DFT results

wurtzite-phase ZnO (10-10) surface without adsorbates, etch step Cl2(g) → Cl (on 1 O and 1 Zn) + Cl (on 2 Zn), with the surface's Zn-O formed, and Zn-O parted (Cl2 breaking its Cl-Cl bond), computational cell spanning 1.34 nm² in the surface plane by HSE06-D3(BJ)//r²SCAN+rVV10 (remark: not checked against measurements; a lower path may exist) -> activation barrier (from the adsorbed state) 0.09 eV, transition-state energy (relative to the separated reactants) -0.61 eV, reverse barrier 0.73 eV
bare molybdenum (110) substrate, band of the symmetric Mo-C stretch of CH bonded to two C and Mo (mixed with the symmetric Mo-C stretch of CH bonded to two C and two Mo; one mode per cell) at the reacting site after the step C5H5* → C5H4* + H* (earlier: Cp is adsorbed alone), cell covering 1.1 square nanometres by r²SCAN+rVV10 (remark: such values missed their lab check in r2SCAN+rVV10; the product may have lower forms) -> harmonic wavenumber 354 cm-1, harmonic wavenumber with D in place of H 341 cm-1
alpha-quartz silicon dioxide, Ga–Cu defect pair (Ga_{Si}–Cu_{i}), charge -1, spin 1/2, about C1 symmetry, nucleus: O with 2 Si at 1.61 to 1.69 Å, 2.77 Å from the atom with the most spin by HSE06 (remark: this charge is never the stable one) -> net p spin on the atom (in its PAW sphere) 0.082 electrons
RuF5* → RuF4* + F* over RuSi(110) in the CsCl structure type, Ru/Si-terminated, carrying 3.1 N(CH3)2/nm², 0.97 nm² of surface per periodic cell by RPBE//rev-vdW-DF2 (remark: the saddle has no imaginary mode on a rigid slab) -> energy of the transition state relative to the gas-phase reactant -2.29 eV
S in-diffusion at Si-terminated NbSi2(10-12), 1.0 S/nm², most stable surface site → most stable subsurface site within the top 2.15 Å by r²SCAN+rVV10 on rescaled rev-vdW-DF2 geometries (remark: not checked against measurements; a lower route may have been missed; the saddle leads to a state with a displaced host atom) -> overall barrier (without zero-point energy) 5.59 eV
baddeleyite (zirconium oxide), Nb replacing Zr, charge -1, spin 1, about C1 symmetry, nucleus: O with 3 Zr at 2.14 to 2.22 Å and 1 Nb at 2.27 Å, 2.27 Å from the atom with the most spin by HSE06 -> principal ¹⁷O hyperfine value (smallest in size) 0.22 MHz, principal ¹⁷O hyperfine value (middle in size) 1.12 MHz, principal ¹⁷O hyperfine value (largest in size) 3.73 MHz, core-polarization part of the isotropic ¹⁷O hyperfine coupling 0.54 MHz
alpha-germanium, C–F defect pair (C_{Ge}–F_{i}), at the measured lattice, charge -1, C2v symmetry, local vibrational mode: the highest of 3 by PBEsol (remark: the cell may be too small) -> harmonic wavenumber (64-site cell, one k-point) 547 cm-1
aqueous half-reaction [MoOF(OH)3(H2O)]⁻ + H⁺ + e⁻ → [MoF(OH)4(H2O)]⁻ by PBE0-D3(BJ)/SMD//B3LYP-D4 with 12 explicit outer waters (remark: the method's mean absolute error on like measurements is 0.19 V) -> standard reduction potential vs SHE -0.35 V
zinc-blende gallium(III) arsenide in #216, C at an interstitial site, spin magnetic moments of 2 and 1 μB in charge states 0 and -1, respectively by HSE06 + one-dimensional multiphonon theory (remark: the spin is unsure; one vibration describes it poorly; such values missed their lab check badly, and real capture can be far faster) -> direct multiphonon capture cross-section at 300 K (electron capture at charge 0) 1.1e-16 cm², direct multiphonon capture cross-section at 150 K (electron capture at charge 0) 1e-16 cm², direct multiphonon capture cross-section at 450 K (electron capture at charge 0) 1e-16 cm², direct multiphonon capture coefficient at 300 K (electron capture at charge 0) 5.4e-09 cm³/s, activation energy of the capture cross-section near 300 K (electron capture at charge 0) 0.00 eV
the reaction HCOOH* → HCOO* + H* on Ir(111) precovered with 3.9 CO per nm², 1.03 nm² cell by harmonic transition-state theory on optB88-vdW//rev-vdW-DF2 (remark: the same calculation in rev-vdW-DF2 missed its lab check on clean surfaces' barriers) -> log10 of the forward rate constant in s⁻¹ (200 °C) 9.6, log10 of the forward rate constant in s⁻¹ (300 °C) 10.2, log10 of the forward rate constant in s⁻¹ (400 °C) 10.6, log10 of the backward rate constant in s⁻¹ (300 °C, per site at unit coverages) 6.3
gas-phase protolysis Ni(CH2CHCH2)Cp + PH3 → Ni(PH2)Cp + CH3CHCH2 by PBE0-D3(BJ)//ωB97X-D3(BJ) (remark: the same calculation in ωB97M-V missed its lab check on activation energies) -> activation enthalpy at 298 K (from separated reactants, triplet path) 85.2 kJ/mol
bromellite (beryllia), F replacing O, spin magnetic moments of 0 and 1 μB in charge states +1 and 0, respectively by HSE06 (remark: one charge is never the lowest (negative U)) -> mass-weighted displacement ΔQ between the charge states (+1/0) 2.68 amu^½ Å, largest displacement of an atom between the charge states (+1/0) 0.52 Å